{"formula": "bixbyite In2O3", "sg": "Ia-3", "case": "interstitial O, in its lowest form at each charge", "xc": "DD-r2SCAN", "remark": "not checked against measurements", "lowest eigenvalue of the elastic dipole tensor in charge state 0 (positive for lattice expansion) [eV]": 6.0, "median of the three elastic dipole tensor eigenvalues for the defect with charge 0 (positive when the crystal tends to expand) [eV]": 8.3, "maximum eigenvalue of the elastic dipole tensor Pij for q = 0 (positive = expansive) [eV]": 12.9}
{"formula": "amorphous InGaZnO4 (cooled at 270 K/ps)", "case": "O atom (bonded to 1 In and 2 Ga; 3.56 Å from the defect) at interstitial H (charge -1; as H on metal; nearest metals In at 1.8 Å, In at 2.8 Å, Zn at 3.1 Å, Ga at 3.1 Å and Zn at 3.3 Å)", "xc": "LAK on r2SCAN geometries", "remark": "such values missed their lab check; a learned potential made the glass; usually not the lowest form at this charge", "¹⁷O quadrupolar coupling constant C_Q [MHz]": 4.61}
{"formula": "TaN", "sg": "P-6m2", "case": "unsupported (0001) film with a thickness of 1.01 nm, made, 7 atomic layers, Ta-terminated on both sides, T = 300 K, transport along [11-20]", "xc": "RPBE on rescaled r2SCAN geometries", "remark": "not checked against measurements; functionals differ widely on its moments", "ballistic conductance per unit width G/W [G₀/nm]": 8.62, "area-specific ballistic conductance G_bal/A [×10¹⁵ S/m²]": 0.656, "per-area ballistic conductance ratio (G/A)/(G/A)_bulk": 15.9, "(σ/τ)/(σ/τ)_bulk at equal constant τ": 13.8}
{"formula": "zinc-blende InP", "sg": "F-43m", "case": "As_In, charge-neutral", "xc": "HSE06 (partly with r2SCAN force constants) + T-matrix and Boltzmann transport", "remark": "the same calculation in r2SCAN missed its lab check; from a small supercell, whose images affect the defect strongly", "critical defect concentration for a 10% drop in κL at room temperature [cm^-3]": 3.9e+17, "critical defect concentration for a 50% drop in κL at room temperature [cm^-3]": 1.2e+19}
{"formula": "gaseous V(NH2)3", "case": "name: triamidovanadium", "xc": "PBE0-D3(BJ)//ωB97X-D3(BJ)", "remark": "not checked against measurements", "vertical ionization potential [eV]": 7.51, "adiabatic ionization energy [eV]": 6.90, "AEA [eV]": 0.44, "vertical detachment energy of the anion [eV]": 1.00}
{"formula": "a-SiO2 slab with 4.1 surface OH per nm²", "case": "reaction Mo(cht)(CO)3 → Mo(cht)(CO)2* + CO (Mo(cht)(CO)3 = tricarbonyl(cycloheptatriene)molybdenum) at a full inhibitor layer of bis(dimethylamino)dimethylsilane (bound by SiMe2(NMe2)2 + H* → SiC4H12N* + C2H7N; 2.1 per nm²), less one molecule per cell,, A = 1.45 nm², P = 10 Pa", "xc": "transition-state theory on r2SCAN+rVV10", "remark": "not checked against measurements; a lower path may exist; an unconfirmed saddle; one patch of a glass that a learned potential made; the reference layer relaxed to a lower form; the separated products may be too high; the slab has a lower form; with estimated vibrations", "log10 of the site-normalized net reaction rate in s⁻¹ at 150 °C, with competing channels neglected": -15.6, "log10 of the site-normalized net reaction rate in s⁻¹ at 250 °C, with competing channels neglected": -12.5, "log10 of the site-normalized net reaction rate in s⁻¹ at 350 °C, with competing channels neglected": -10.4}
{"formula": "aminated monoclinic HfO2(001) surface carrying 3.8 μ-NH2 and 3.8 μ-OH groups per nm²", "case": "etch step *Hf + *OH + HF(g) + H2O(g) → *Hf-F + H2O(g) + H2O(g) (HF turning OH into H2O, with H2O as the proton's relay), A = 1.06 nm² per surface cell", "xc": "RPBE//r2SCAN+rVV10", "remark": "not checked against measurements; a barrierless path may exist; the surface is metastable, as it has a lower form", "energy barrier from the adsorbed state [eV]": 0.19, "transition-state energy relative to the separated reactants [eV]": -0.03}
{"formula": "amorphous In-Ga-Zn oxide (In:Ga:Zn = 2:1:2)", "case": "O atom (bonded to 3 In and 1 Zn at 1.97 to 2.35 Å), defect-free, quenched sample 3", "xc": "HSE06 on r2SCAN geometries", "remark": "such values missed their lab check; a learned potential made the glass", "¹⁷O quadrupolar coupling constant C_Q [MHz]": 3.11}
{"formula": "clean Cu(111)", "case": "bis(ethylcyclopentadienyl)ruthenium adsorbed on a full inhibitor layer of butylamine (bound by BuNH2 → C4H10N* + ½ H2; 6.1 per nm²), less one molecule per cell,, slab cell with a surface area of 1.48 nm²", "xc": "transition-state theory on rev-vdW-DF2//r2SCAN+rVV10", "remark": "not checked against measurements; with estimated vibrations", "Ea(molecular desorption, 250 °C) in the Arrhenius rate law [eV]": 0.56, "log10(k_des/s⁻¹) for molecular desorption at 150 °C": 11.6, "log10(k_des/s⁻¹) for molecular desorption at 250 °C": 12.9}
{"formula": "amorphous In-Ga-Zn-O (In:Ga:Zn = 3:1:2)", "case": "O atom (bonded to 2 In and 2 Zn; 3.29 Å from the defect) at interstitial H (charge -1; as a hydroxyl; nearest metals Zn at 2.4 Å, Zn at 2.4 Å, Zn at 2.5 Å, In at 2.8 Å and In at 2.9 Å)", "xc": "r2SCAN meta-GGA", "remark": "such values missed their lab check; a learned potential made the glass; metals trap two of the electrons, and in HSE06 such forms are almost never as stable as charge +1", "¹⁷O quadrupolar coupling constant C_Q [MHz]": -0.95, "EFG tensor asymmetry": 0.75}
{"formula": "RuSi", "sg": "Pm-3m", "case": "F_i, P_HF = P_H2 = 1 bar, solid solution only, compounds not considered", "xc": "RPBE on rescaled r2SCAN geometries", "remark": "not checked against measurements", "base-10 logarithm of the solid solubility of fluorine at 100 °C in atoms per matrix atom": -76.2, "base-10 logarithm of the solid solubility of fluorine at 400 °C in atoms per matrix atom": -44.2, "base-10 logarithm of the solid solubility of fluorine at 800 °C in atoms per matrix atom": -29.3}
{"formula": "reaction AlCpI2* → AlI2* + (Cp)* on Al-terminated Al3Ta(110)", "xc": "RPBE//rev-vdW-DF2", "remark": "this method puts whole depositions too far uphill", "ΔEr (each adsorbed species calculated separately) [eV]": 0.04}
{"formula": "Ti at the (10-12)[1-210] symmetric tilt grain boundary of hcp Ru", "case": "solute swapped for a Ru atom 1.3 Å from the plane of the boundary, one per 0.69 nm² of boundary area", "xc": "r2SCAN meta-GGA", "remark": "this method missed its lab check", "solute segregation energy, referenced to a substitutional site in bulk Ru (negative values favour segregation) [eV]": -0.25}
{"formula": "W", "sg": "Im-3m", "case": "r2SCAN-relaxed structure", "xc": "r2SCAN + Boltzmann transport with a constant mean free path", "remark": "this method missed its lab check; the mean Hall coefficient's sign depends on the scattering that is assumed; the bands' parts of the mean Hall coefficient nearly cancel, so unequal scattering could change even its sign", "low-field Hall coefficient R0 at T = 295 K [×10⁻¹⁰ m³/C]": -0.597}
{"formula": "4H-SiC", "sg": "P63mc", "case": "interstitial N next to interstitial N, 4H polytype, charge +1, spin 1/2, about C1 symmetry, nucleus: Si with 2 N at 1.67 to 1.73 Å and 3 C at 1.79 to 2.24 Å, 1.67 Å from the atom with the most spin", "xc": "HSE06 hybrid DFT", "remark": "this charge is never the stable one", "local spin population from Voronoi analysis [electrons]": 0.007, "Ns↑ − Ns↓ in the atom's PAW sphere [electrons]": -0.002, "atomic p spin population ρp (PAW sphere) [electrons]": -0.006, "d contribution to the site's PAW-sphere spin magnetisation [electrons]": 0.014}
{"formula": "amorphous Al2O3 surface at a coverage of 7.2 F atoms per nm²", "case": "Mo atom (in F6Mo; bonded to 6 F, and to O of the surface) of reacted MoF6 (turned into F6MoO (with O from the slab, on Al)), adsorbed at an areal density of 0.90/nm²", "xc": "r2SCAN ΔSCF on r2SCAN+rVV10 geometries", "remark": "its lab check passed, but had no case like this; one small patch, and a learned potential made the glass; the surface is metastable, as it has a lower form; its calibration, in a metal, may not carry over; other products may be lower; less sure, as electrons probably drifted into a level that the hole pulls down; functionals disagree widely; less sure for a transition metal in a compound", "Mo 3d5/2 XPS peak position on a binding-energy scale zeroed at the adsorbate-free surface's vacuum level and calibrated with one measured line [eV]": 241.83}
{"formula": "process CH3C(O)OOH + GeF3(SnH3) → CH3COOH + GeF3(OSnH3) in the aqueous phase", "case": "undissociated species, c = 1 mol/L, pure H2O as implicit solvent only", "xc": "ωB97M-V/C-PCM//B3LYP-D4", "remark": "checked against only a few measurements", "ΔG of reaction (25 °C) [kJ mol⁻¹]": -327.1}
{"formula": "gaseous CuF(OH)⁺", "case": "triplet, cation of: fluoro(hydroxo)copper", "xc": "ωB97X-D3(BJ)", "remark": "a ground state's spin is unsure", "interatomic distance d(Cu-F) [Å]": 1.683, "interatomic distance d(Cu-O) [Å]": 1.902, "F–Cu–O valence angle [degrees]": 177}
{"formula": "Pca2₁ ZrO2 with Ga on 6.25% and Ta on 6.25% of the cation sites", "case": "no applied stress, one quasirandom Zr28Ga2Ta2O64 supercell, single-domain homogeneous reversal by way of the T phase (P4_2/nmc)", "xc": "r2SCAN+rVV10", "remark": "not checked against measurements", "barrier height for polarization switching [meV per formula unit]": 23.7, "energy offset of the reversed-polarization state from the starting state, without dopant migration [meV per formula unit]": 2.4, "Ps = ΔP/2 along the c axis [μC/cm²]": 48.6}
{"formula": "S substituting for one Si atom at a depth of 0.5 Å in Si-terminated tetragonal MoSi2(112)", "xc": "BEEF-vdW on rescaled rev-vdW-DF2 geometries", "remark": "the same calculation in rev-vdW-DF2 missed its lab check on pure metals; metastable, as a structure with a displaced host atom lies lower", "substitution energy of S for Si (S referenced to gas-phase H2S minus H2, Si to solid Si) [eV]": -0.34, "energy of the impurity at this site relative to the same kind of site 4.4 Å deep (negative means more stable here) [eV]": -1.45}
{"formula": "zinc-blende CdS", "sg": "F-43m", "case": "Sb_S", "xc": "DD-RSH-CAM", "remark": "an unsure finite-size correction; this method missed its lab check", "(+5/+3) defect level above the top of the valence band [eV]": 0.45, "(+5/+3) defect level below the bottom of the conduction band [eV]": 2.23}
{"formula": "wurtzite AlN", "case": "Ca_Al, charge-state-specific ground-state geometry", "xc": "HSE06 hybrid DFT", "remark": "not checked against measurements", "lowest principal elastic dipole moment at charge -1 and EF = Ev (positive sign: defect expands the lattice) [eV]": 8.0, "middle of the three eigenvalues of the elastic dipole P, charge state q = -1, Fermi level pinned at the VBM, P > 0 for expansion [eV]": 22.1, "most positive principal value of the elastic dipole tensor for charge state -1, Fermi level pinned at the VBM (positive for an expansive defect) [eV]": 22.1}
{"formula": "isolated F⁰–Te⁰ atom pair", "case": "ΔE = E_pair − ΣE_atom, lowest electronic state identified", "xc": "scalar-relativistic Hartree-Fock", "remark": "not checked against measurements", "potential energy of interaction with the atoms 0.5 Å apart [eV]": 931.0, "potential energy of interaction with the atoms 0.6 Å apart [eV]": 527.2, "potential energy of interaction with the atoms 0.7 Å apart [eV]": 318.5, "potential energy of interaction with the atoms 0.8 Å apart [eV]": 201.9, "potential energy of interaction with the atoms 0.9 Å apart [eV]": 128.5, "potential energy of interaction with the atoms 1 Å apart [eV]": 77.84}
{"formula": "interstitially dissolved F in the subsurface region of Al3Sc(111) terminated by Al and Sc", "case": "weakest-bound F at 4.6 atoms/nm² (4/cell), most stable subsurface site at depth ≤ 2.15 Å, others still adsorbed", "xc": "r2SCAN+rVV10 on rescaled rev-vdW-DF2 geometries", "remark": "the same calculation in rev-vdW-DF2 missed its lab check on pure metals; metastable, as a structure with another adatom moved lies lower", "relative energy vs. surface F [eV]": 1.43}